First-principles data

Compound  Space group  Method  Remark  Energy of formation [eV per atom]
Si6CGe5  C2, No. 5  optB86b-vdW  doubtful: it includes the strain energy of another functional's geometry  0.12
BaBO3  P1, No. 1  LAK  doubtful: it includes the strain energy of another functional's geometry  -2.62
Ga2S2Se  Imm2  PET-OMAD-S (machine-learned potential)  -  -0.63
Ta-W compound TaW2  Cmme, No. 67  DFT (r2SCAN)  -  -0.03
Ti5Pd  Cmmm  DFT (PBEsol)  -  -0.20
Ti-Au-Al compound TiAuAl  F-43m, No. 216  MS2  -  -0.46
Bi3InSe3Te3  R3m, No. 160  r2SCAN+D3(BJ)  -  -0.38
Zr2Ti2SiGe  Imma, No. 74  DFT-LDA  doubtful: it includes the strain energy of another functional's geometry  -0.81
ordered Hg0.75Zn0.25Te  Amm2, No. 38  rSCAN  doubtful: it includes the strain energy of another functional's geometry  -0.30
NaGaGeSe2S2  C2, No. 5  DFT (PBEsol)  -  -0.64
TlGeSbI6  P312, No. 149  WC  -  -0.57
InGaB2Sb4  Amm2, No. 38  PET-OMat-S (machine-learned potential)  -  0.33